unsupported (101) nanosheet comprising 5 cationic layers of t-Hf0.5Zr0.5O2 (P42/nmc), indexed on a 3.6 × 3.6 × 5.2 Å cell, Hf and Zr in alternate planes, with 3 NH3 taken up on each face per 45 Å² cell by one-shot HSE06 on r2SCAN+rVV10 orbitals and geometries (remark: not checked against measurements; it may have no barrier to the lower form; sensitive to the arrangement of H; only metastable; the k-mesh can miss a band edge) → depth of the bulk conduction band minimum below the higher of the two surface vacuum levels -0.11 eV, bulk-based EA of the surface with the lower E_vac -0.19 eV